Calculated properties

With SevenNet-0 (machine-learned potential), we obtain for Ni3Sb2 (Ibam) (-1% biaxial strain in the (001) plane) a volume of 16.0 Å³ per atom.
Calculations on AuCuBr<sub>6</sub> (P3, No. 143) with GGA-PBEsol yield a volume of 26.0 Å³ per atom.
Calculations on Cd<sub>6</sub>Si<sub>2</sub>NF (Fm-3m, No. 225) with PBEsol+U yield a volume of 19.1 Å³ per atom.
With HSE, we obtain for Rb<sub>4</sub>ZrTiSb<sub>4</sub> (I222, No. 23) a volume of 42.6 Å³ per atom.
With GGA-PBEsol, we obtain for In<sub>3</sub>GaPAs<sub>3</sub> (P3m1, No. 156) (+0.75% (0001) biaxial strain) a volume of 26.4 Å³ per atom.
With PET-OMat-S (machine-learned potential), we obtain for GdY<sub>2</sub>Ag<sub>3</sub>In<sub>3</sub> (Amm2, No. 38) a volume of 23.8 Å³ per atom.
With rev-vdW-DF2, we obtain for NbMo<sub>2</sub>Se<sub>4</sub>Te<sub>2</sub> (P-6m2, No. 187) (under uniaxial strain of -0.8% in the [11-20] direction) a volume of 23.0 Å³ per atom.
With optPBE-vdW, we obtain for Fe<sub>5</sub>Ga (P4/mmm, No. 123) a volume of 12.1 Å³ per atom.
With vdW-DF3-opt2, we obtain for Al<sub>4</sub>As<sub>3</sub>Sb (I2<sub>1</sub>2<sub>1</sub>2<sub>1</sub>, No. 24) a volume of 24.7 Å³ per atom.
Calculations on HfSiGe<sub>2</sub>O<sub>8</sub> (C2/m, No. 12) with MACE-MPA-0 (machine-learned potential) yield a volume of 9.9 Å³ per atom.
Calculations on cubic BiIrTi₆ (Pm-3) (P = 6 GPa) with r²SCAN+SOC yield a volume of 16.3 Å³ per atom.
With TM, we obtain for TlSe-type InGaTe<sub>2</sub> (under uniaxial strain of +3% in the [100] direction) a volume of 28.7 Å³ per atom.